DFT results

According to PBEsol+DMFT, Al_Co in Heusler Co2GaMn (1 in 16) has a maximum long-time d-shell magnetic moment in the paramagnetic phase of 3.265 μ_B and a maximum instantaneous local moment of a d shell of 3.482 μ_B.
According to PBEsol+DMFT, a (110)-oriented Pt2RuSc3 surface in P4/mmm (9.3 Å film) has a maximum long-time d-shell magnetic moment in the paramagnetic phase of 0.067 μ_B, a maximum instantaneous local moment of a d shell of 1.441 μ_B and a quasiparticle mass enhancement 1/Z of 1.042.
At the PBEsol+DMFT level, neutral Ba_i in BaCr2O8Tl2 in R-3m (26-atom cell) shows a maximum long-time d-shell magnetic moment in the paramagnetic phase of 0.930 μ_B and a maximum instantaneous local moment of a d shell of 1.805 μ_B.
According to PBEsol+DMFT, Ag_Cu in 3R-AlCuO2 (1 in 16) has a maximum long-time d-shell magnetic moment in the paramagnetic phase of 0.002 μ_B and a maximum instantaneous local moment of a d shell of 0.368 μ_B.
According to PBEsol+DMFT, AuNi2Zn in Pmmn has a maximum long-time d-shell magnetic moment in the paramagnetic phase of 0.186 μ_B, a maximum instantaneous local moment of a d shell of 0.967 μ_B and a quasiparticle mass enhancement 1/Z of 1.767.
According to PBEsol+DMFT, Pt_Ni in Na2Ni2S4Ti in P-1 (1 in 6) has a maximum long-time d-shell magnetic moment in the paramagnetic phase of 0.322 μ_B and a maximum instantaneous local moment of a d shell of 1.501 μ_B.
According to PBEsol+DMFT, Co_Fe in FeIr3 in Pm-3m (1 in 8) has a maximum long-time d-shell magnetic moment in the paramagnetic phase of 1.147 μ_B and a maximum instantaneous local moment of a d shell of 2.179 μ_B.
According to PBEsol+DMFT, Hf substituting for Nb (4-fold site) in Ba2Nb5O9 in P4/mmm (10% Hf) has a maximum long-time d-shell magnetic moment in the paramagnetic phase of 0.143 μ_B and a maximum instantaneous local moment of a d shell of 1.548 μ_B.
At the PBEsol+DMFT level, LaNiO3 in R-3c shows a maximum long-time d-shell magnetic moment in the paramagnetic phase of 0.535 μ_B and a maximum instantaneous local moment of a d shell of 1.340 μ_B.
According to PBEsol+DMFT, a (10-10)-cut slab of NbTa2 (about 12 Å thick ({211} on the underlying cubic axes), with Cr for the outermost Ta) has a maximum long-time d-shell magnetic moment in the paramagnetic phase of 3.311 μ_B and a maximum instantaneous local moment of a d shell of 3.644 μ_B.
According to PBEsol+DMFT, Mn_Cr (site 1 of 3) in Cr3HfN6Ti2 in P3m1 (1 in 12) has a maximum long-time d-shell magnetic moment in the paramagnetic phase of 4.466 μ_B and a maximum instantaneous local moment of a d shell of 4.529 μ_B.
According to PBEsol+DMFT, FFeO3Sr2 in I4mm has a maximum long-time d-shell magnetic moment in the paramagnetic phase of 4.649 μ_B and a maximum instantaneous local moment of a d shell of 4.680 μ_B.
According to PBEsol+DMFT, a (010)-oriented CrRh5 surface in Cmmm (5.6 Å film) has a maximum long-time d-shell magnetic moment in the paramagnetic phase of 1.284 μ_B, a maximum instantaneous local moment of a d shell of 2.438 μ_B and a quasiparticle mass enhancement 1/Z of 1.645.
According to PBEsol+DMFT, a neutral Pt vacancy in PtPd4Se8 in R-3m (52-atom cell) has a maximum long-time d-shell magnetic moment in the paramagnetic phase of 0.060 μ_B and a maximum instantaneous local moment of a d shell of 0.988 μ_B.
At the PBEsol+DMFT level, CrMn3Ta2 in R-3m shows a maximum long-time d-shell magnetic moment in the paramagnetic phase of 0.877 μ_B and a maximum instantaneous local moment of a d shell of 2.197 μ_B.
At the PBEsol+DMFT level, CoIrSi in P4/nmm shows a maximum long-time d-shell magnetic moment in the paramagnetic phase of 0.298 μ_B and a maximum instantaneous local moment of a d shell of 1.407 μ_B.
At the PBEsol+DMFT level, the (001) surface of CaCuO2 in Cmcm (3.8 Å film) shows a maximum long-time d-shell magnetic moment in the paramagnetic phase of 0.800 μ_B and a maximum instantaneous local moment of a d shell of 0.928 μ_B.
According to PBEsol+DMFT, a (11-20)-oriented CrRbSe2 surface in R3m (3.8 Å film) has a maximum long-time d-shell magnetic moment in the paramagnetic phase of 3.175 μ_B and a maximum instantaneous local moment of a d shell of 3.429 μ_B.
According to PBEsol+DMFT, ordered FeGa0.5Al0.5 in Fm-3m has a maximum long-time d-shell magnetic moment in the paramagnetic phase of 0.622 μ_B and a maximum instantaneous local moment of a d shell of 1.764 μ_B.
At the PBEsol+DMFT level, substitutional vanadium on the titanium site in InNTiY2 in P4/mmm (16.7% V) shows a maximum long-time d-shell magnetic moment in the paramagnetic phase of 2.234 μ_B and a maximum instantaneous local moment of a d shell of 2.686 μ_B.
At the PBEsol+DMFT level, B2IrN2NiY2 in P-4m2 shows a maximum long-time d-shell magnetic moment in the paramagnetic phase of 0.031 μ_B and a maximum instantaneous local moment of a d shell of 1.044 μ_B.
According to PBEsol+DMFT, Nb_Ta in TaTe4 in P4/mcc (1 in 8) has a maximum long-time d-shell magnetic moment in the paramagnetic phase of 0.087 μ_B and a maximum instantaneous local moment of a d shell of 1.723 μ_B.
At the PBEsol+DMFT level, Cr4CP3 in C2 shows a maximum long-time d-shell magnetic moment in the paramagnetic phase of 0.347 μ_B, a maximum instantaneous local moment of a d shell of 1.959 μ_B and a quasiparticle mass enhancement 1/Z of 1.325.
According to PBEsol+DMFT, a neutral Co vacancy in CoPtPdNi in I-4m2 (32-atom cell) has a maximum long-time d-shell magnetic moment in the paramagnetic phase of 1.704 μ_B and a maximum instantaneous local moment of a d shell of 1.948 μ_B.